Computed values

According to r2SCAN+rVV10, the band of the Si-O stretch of OH bonded to Si (mixed with the rock of CH3 bonded to C; motion of the slab's own bonds; the higher in wavenumber of 2 such; 2 modes per cell) at the reacting site after the step O-SiMe3* + ZnEt2 → O-ZnEt* + SiMe3Et (earlier: SiMe3(NMe2) binds at O-H and loses NMe2 as HNMe2) on α-cristobalite SiO2(101) with a single-silanol density of 4.9 nm⁻² (in-plane cell area of 1.6 nm²) (remark: such values missed their lab check in r2SCAN+rVV10; the product may have lower forms) has a min. harmonic freq. in the band of 938 cm^-1 and a harmonic vibrational frequency of the band's highest mode of 947 cm^-1.